{"formula": "4H-SiC crystal grown at 1700 °C (anion share 1) with Sc incorporated at 10^17 cm⁻³", "xc": "VASP (PBEsol)", "log10 of the p-type carrier density in 1/cm³": 15.83, "acceptor level above the valence band maximum [eV]": 0.286, "μ − μ_sat [eV]": 0.424}
{"formula": "as-grown Si:Ga (Ga concentration 10^19.85 cm⁻³, growth at 950 °C)", "xc": "VASP (PBEsol with hybrid band edges)", "log10 of the p-type carrier density in 1/cm³": 19.85, "acceptor level above the valence band maximum [eV]": 0.0431, "μ − μ_sat [eV]": 0.130}